When CoNi2Al3Si4 [I4/mmm, #139] is calculated with DFT (r2SCAN), the volume is 13.2 Å³ per atom. When Cs2Br [P4_2/mnm, #136] is calculated with DFT (r2SCAN), the density is 2.80 g/cm³, the cohesive energy is 2.19 eV/atom and the states at Fermi level is 0.44 per eV per atom.